DFT results

[HSE06] scheelite-type BaMoO4 in I41/a, strontium-on-barium substitution, 25% Sr-doped: computed largest eigenvalue gap in the neighborhood of the Fermi level = 5.644 eV, computed E_LUMO − E_HOMO = 5.644 eV [measured: undoped BaMoO4 (scheelite, I41/a): optical gap 4.5 eV (powder, ball-milled 5 h at 500 rpm, crystallite size 24 nm, UV-Vis absorption)]
[HSE12s] monoclinic In3Ga2N5 in Cm, neutral interstitial nitrogen, 30 atoms/cell (remark: doubtful: the moment doesn't fit the electron count, so bands are partly filled on this k-mesh): computed largest eigenvalue gap in the neighborhood of the Fermi level = 0.745 eV, computed E_LUMO − E_HOMO = 0.000 eV, total spin magnetic moment of the cell = 1.5 Bohr magnetons, largest on-site spin moment = 0.510 Bohr magnetons
[HSE06] monoclinic MgZn2Te3 in P21, cadmium-on-zinc substitution (site 1 of 2), 1/8 substitution: computed largest eigenvalue gap in the neighborhood of the Fermi level = 2.390 eV, computed E_LUMO − E_HOMO = 2.390 eV
[DD-RSH-CAM] Cd5ZnS4Se2 in P3m1, neutral S vacancy (site 4 of 4), 36-atom cell: computed largest eigenvalue gap in the neighborhood of the Fermi level = 2.033 eV, computed E_LUMO − E_HOMO = 2.033 eV
[N12] Cd2HgZnS4 in P1, neutral S vacancy (next to 3 Cd and 1 Zn), 32-atom cell: computed largest eigenvalue gap in the neighborhood of the Fermi level = 1.429 eV, computed E_LUMO − E_HOMO = 1.429 eV
[r2SCAN+D3(BJ)] monoclinic Ga8PAs6Sb in Pm, selenium-on-arsenic substitution (site 6 of 6), 1/12 substitution (remark: doubtful): computed largest eigenvalue gap in the neighborhood of the Fermi level = 0.276 eV
[LDA] Ga3Al2As3Sb2 in C2: computed largest eigenvalue gap in the neighborhood of the Fermi level = 0.202 eV, computed E_LUMO − E_HOMO = 0.202 eV
[PBE0-1/3] β-Al2TiO5 in Cmcm, Mn substituting for Ti, 1 in 6: computed largest eigenvalue gap in the neighborhood of the Fermi level = 5.118 eV, computed E_LUMO − E_HOMO = 5.118 eV, total spin magnetic moment of the cell = 3 Bohr magnetons, largest on-site spin moment = 2.710 Bohr magnetons
[DD-r2SCANH] MgCd4HgTe6 in Cm, neutral Te vacancy (site 6 of 6), 36-atom cell: computed largest eigenvalue gap in the neighborhood of the Fermi level = 1.938 eV, computed E_LUMO − E_HOMO = 1.938 eV
[HSE06] natisite-type Na2TiGeO5, neutral germanium vacancy, 36 atoms/cell: computed largest eigenvalue gap in the neighborhood of the Fermi level = 2.215 eV, computed E_LUMO − E_HOMO = 2.215 eV, total spin magnetic moment of the cell = 4 Bohr magnetons, largest on-site spin moment = 0.920 Bohr magnetons
[PBEsol] RbTlS in P3m1, N substituting for S, 1 in 9 (remark: doubtful): computed largest eigenvalue gap in the neighborhood of the Fermi level = 0.832 eV
[HSE06+D3(BJ)] monoclinic Sn3PtS4Se4 in Pm, bismuth-on-tin substitution (next to 3 S and 3 Se), 1/6 substitution: computed largest eigenvalue gap in the neighborhood of the Fermi level = 0.306 eV, computed E_LUMO − E_HOMO = 0.000 eV
[DD-r2SCANH] InAsS4 in I-4, Ru substituting for As, 1 in 5: computed largest eigenvalue gap in the neighborhood of the Fermi level = 1.879 eV, computed E_LUMO − E_HOMO = 1.879 eV, total spin magnetic moment of the cell = 1 Bohr magnetons, largest on-site spin moment = 0.536 Bohr magnetons
[r²SCAN] rhombohedral Cd3Zn4S4Se3 in R3m, neutral cadmium vacancy (site 3 of 3), 42 atoms/cell (remark: doubtful: the moment doesn't fit the electron count, so bands are partly filled on this k-mesh): computed largest eigenvalue gap in the neighborhood of the Fermi level = 1.373 eV, computed E_LUMO − E_HOMO = 0.000 eV
[LDA] Cd2ZnS2Se in P3m1, neutral Se vacancy, 24-atom cell: computed largest eigenvalue gap in the neighborhood of the Fermi level = 1.117 eV, computed E_LUMO − E_HOMO = 1.117 eV
[DD-RSH-CAM] NbCoTe2 in P3m1, neutral Te vacancy (4-fold site), 36-atom cell: computed largest eigenvalue gap in the neighborhood of the Fermi level = 0.700 eV, computed E_LUMO − E_HOMO = 0.700 eV
[HSE06] triclinic CuPbAsO4 in P-1: computed largest eigenvalue gap in the neighborhood of the Fermi level = 3.288 eV, computed E_LUMO − E_HOMO = 3.288 eV
[HISS] SiWO5 in C2/c, Ge substituting for Si, 1 in 4: computed largest eigenvalue gap in the neighborhood of the Fermi level = 4.697 eV, computed E_LUMO − E_HOMO = 4.697 eV
[HSE06] stannite Cu2HgSiTe4, gallium-on-mercury substitution, 1/5 substitution: computed largest eigenvalue gap in the neighborhood of the Fermi level = 0.614 eV, computed E_LUMO − E_HOMO = 0.000 eV
[LDA] KInBr3 in P-3, Ga substituting for In (site 2 of 2), 1 in 8: computed largest eigenvalue gap in the neighborhood of the Fermi level = 2.241 eV, computed E_LUMO − E_HOMO = 2.241 eV
[HSE06] monoclinic TiGeN2O in Cc: computed largest eigenvalue gap in the neighborhood of the Fermi level = 3.996 eV, computed E_LUMO − E_HOMO = 3.996 eV
[HSE06+SOC] monoclinic Pb3TiO5 in P21: computed largest eigenvalue gap in the neighborhood of the Fermi level = 3.510 eV, computed E_LUMO − E_HOMO = 3.510 eV
[HSE06] NiRe2O8 in P-3m1, W substituting for Re, 1 in 6: computed largest eigenvalue gap in the neighborhood of the Fermi level = 3.834 eV, computed E_LUMO − E_HOMO = 0.840 eV, total spin magnetic moment of the cell = 7 Bohr magnetons, largest on-site spin moment = 1.837 Bohr magnetons
[r2SCAN+rVV10] trigonal GeSb4S7 in P-3m1, neutral interstitial germanium, 36 atoms/cell: computed largest eigenvalue gap in the neighborhood of the Fermi level = 0.410 eV, computed E_LUMO − E_HOMO = 0.000 eV
[MS0] triclinic CaZrGeO5 in P-1, titanium-on-zirconium substitution (site 2 of 2), 1/4 substitution: computed largest eigenvalue gap in the neighborhood of the Fermi level = 3.908 eV, computed E_LUMO − E_HOMO = 3.908 eV
[HSE03] monoclinic Ca2AlGeP in P21/m, neutral germanium vacancy, 30 atoms/cell: computed largest eigenvalue gap in the neighborhood of the Fermi level = 0.382 eV, computed E_LUMO − E_HOMO = 0.381 eV
[optB86b-vdW] monoclinic Na2BiSbTe4 in P2/m, neutral bismuth vacancy, 32 atoms/cell: computed largest eigenvalue gap in the neighborhood of the Fermi level = 1.029 eV, computed E_LUMO − E_HOMO = 0.000 eV
[LDA] monoclinic Ga3Al3P4Sb2 in Cm, neutral antimony antisite on the phosphorus site (site 3 of 4), 36 atoms/cell: computed largest eigenvalue gap in the neighborhood of the Fermi level = 0.785 eV, computed E_LUMO − E_HOMO = 0.785 eV
[LDA] rhombohedral KBO2 in R-3c, neutral oxygen vacancy (6-fold site), 48 atoms/cell: computed largest eigenvalue gap in the neighborhood of the Fermi level = 2.198 eV, computed E_LUMO − E_HOMO = 2.198 eV
[BLYP] Sr2P2O7 in C2/m: computed largest eigenvalue gap in the neighborhood of the Fermi level = 5.069 eV, computed E_LUMO − E_HOMO = 5.069 eV
[HSE06] triclinic Cd3HgS4 in P1, neutral cadmium vacancy (site 4 of 6), 32 atoms/cell (remark: doubtful: the run may have ended in a false, metastable or unconverged electronic or spin state): computed largest eigenvalue gap in the neighborhood of the Fermi level = 1.670 eV, computed E_LUMO − E_HOMO = 0.000 eV
[DSH+SOC] cubic Cs2CdSnCl6 in Fm-3m, iodine-on-chlorine substitution, 1/18 substitution: computed largest eigenvalue gap in the neighborhood of the Fermi level = 3.580 eV, computed E_LUMO − E_HOMO = 3.580 eV